transition-state theory on r2SCAN+rVV10 run on a-SiO2 surface terminated by 4.1 Si-CH3 nm⁻², reaction RuO4 → RuO4* (with its Ru=O added across a bond of the surface's Si, which opens), 1.45 nm² surface unit cell, gas-phase pressure of 10 Pa (remark: this method missed its lab check on sticking probabilities; a lower, reacted state exists; may include the release of crowding strain; one patch of a glass that a learned potential made; the product can fall back, so it assumes a further step that takes 1 s; the slab may have a lower form; with estimated vibrations) finished: log10 of the site-normalised net rate (s⁻¹) at 150 °C, parallel reactions not considered = -18.7, log10 of the site-normalised net rate (s⁻¹) at 250 °C, parallel reactions not considered = -17.5, log10 of the site-normalised net rate (s⁻¹) at 350 °C, parallel reactions not considered = -16.7, log10 of the site-normalised net rate (s⁻¹) at 450 °C, parallel reactions not considered = -16.1
PBEsol on r2SCAN geometries run on cubic In1 P1 (F-43m), arsenic on a phosphorus site at an antiphase domain boundary lying on (110), with an in-plane translation away from the ideal structure, q = 0 (remark: not checked against measurements; the reference site may not be converged) finished: E_seg at the site nearest the fault plane, negative for binding = 0.033 eV, E_seg at the most stable site near the fault, negative for binding = 0.016 eV
B2GP-PLYP-D3(BJ)//ωB97X-D3(BJ) run on the gas-phase dissociative electron attachment e⁻ + AlCl2(OtBu) → AlCl2 + OtBu⁻ (remark: not checked against measurements) finished: reaction threshold energy from thermochemistry at 0 K = 3.17 eV
r2SCAN run on dangling bond on nitrogen bridging two silicon atoms, with hydrogen introduced, near the interface of a Si3N4 film on (001)-oriented Si, 0.6 Å into the a-Si3N4 from interface 2 (remark: one site in one model; a lower structure may be missing; not checked against measurements) finished: passivation reaction energy ΔE_r (products minus reactants, H2 molecules as the atom reservoir, E_F at mid-gap of Si) = -0.89 eV
DLPNO-CCSD(T)/CBS//B3LYP-D4 plus ωB97M-V/SMD solvation run on acid hydrolysis of the Si–C bond in the low-k organosilicate cluster model Si(OH)2F-CH3 by aqueous H3O⁺, 3 additional explicit waters, etchant concentration 1 mol/L, direct mechanism with no adduct formation, alternative to the lowest-energy path located (remark: this method missed its lab check; probably too high, as the hydronium must stay beside the bond) finished: Gibbs free energy of activation ΔG‡ at 25 °C for the greatest climb from the reactants or any previously reached minimum = 204.7 kJ/mol
PBEsol on HSE06 geometries run on Si, Sb–C complex (Sb_Si–C_i), charge 0, spin 1/2, about Cs symmetry, nucleus: Si with 3 Si at 2.35 to 2.37 Å and 1 Sb at 2.66 Å, 5.86 Å from the atom with the most spin (remark: the isotropic part lacks core polarization) finished: isotropic HFCC of ²⁹Si = -76.0 MHz, anisotropic ²⁹Si hyperfine constant b (A∥ = a + 2b) = -8.98 MHz
HSE06 run on B-Ta2O5, Sr substituting for Ta finished: highest stable defect charge state = 3 e, minimum stable charge q_min = -3 e
RPBE-D3(0) on r2SCAN+rVV10 geometries run on one N2 molecule on free-standing monolayer h-BN with a ten-atom hole (two fused rings) whose 8 rim atoms each carry one H, the relaxed defect's two sides differ, and one is called the upper (remark: r2SCAN+rVV10 missed its lab check on the few such cases measured; partly strain, at r2SCAN+rVV10's lattice constant) finished: barrier to pass through the sheet from its physisorption well on the upper side = 0.11 eV
ωB97M(2)//PBE0-D3(BJ) run on gas-phase reaction SnMe3(nPr) → SnHMe3 + propene (remark: not checked against measurements) finished: ΔH‡ (298 K), one step = 316.8 kJ/mol
HSE06 run on Si3N4 on polar-face Al0.25Ga0.75N, N atom (bonded to 3 Si at 1.65 to 1.76 Å; 3.0 Å from the defect's centre; 5.5 Å into the amorphous Si3N4 from the interface at the metal face (0001) of Al0.25Ga0.75N) at an N vacancy (charge +1; 3.4 Å into the amorphous Si3N4 from the interface at the metal face (0001) of Al0.25Ga0.75N) in a stack (remark: one small model of the interface) finished: ground-state intrinsic atomic orbital (IAO) charge on the nitrogen atom = -1.11 e
PBE0-D3(BJ)//ωB97X-D3(BJ) run on ionizing collision of an electron with a free PbBr3 molecule producing PbBr2 + Br⁺ + 2e (remark: not checked against measurements) finished: reaction threshold energy from thermochemistry at 0 K = 12.72 eV
PBE0-D3(BJ)//ωB97X-D3(BJ) run on gaseous RhClBr, name: bromochlororhodium finished: change in electronic energy from quartet to doublet = 0.50 eV
r2SCAN run on amorphous In-Ga oxide (In:Ga = 1:1), Ga atom (bonded to 6 O at 1.91 to 2.12 Å), defect-free, quenched sample 2 (remark: such values missed their lab check; a learned potential made the glass) finished: NQCC C_Q for Ga-71 = 7.6 MHz, EFG tensor asymmetry = 0.35
r2SCAN+rVV10//rev-vdW-DF2 run on the reaction CH3N(CH2)NH2* → CH3N(CH)NH2* + H* on W(110) (remark: not checked against measurements) finished: reaction energy with each species adsorbed separately = -0.83 eV
HISS run on an O vacancy near the interface of amorphous HfO2 on amorphous InGaZn4O7, 6.7 Å into the amorphous InGaZn4O7 from interface 1 (remark: one site in one model; one charge is only metastable; a lower structure may be missing; the same calculation in HSE06 missed its lab check) finished: ε(+2/+1) − E_VBM, a-InGaZn4O7 = 4.73 eV
LDA run on 0°-aligned ZrS2-on-GaSe heterobilayer with AbbA-BcA stacking order, atomic planes listed from the bottom, A/B/C for anions, layers strained to share one in-plane unit cell (remark: not checked against measurements) finished: spacing of the atomic planes bounding the van der Waals gap = 2.929 Å, electrostatic potential difference (vacuum above minus vacuum below) = -104.3 mV, interlayer shear mode of rigid layers = 17.5 cm-1, rigid-layer LBM frequency = 36.1 cm-1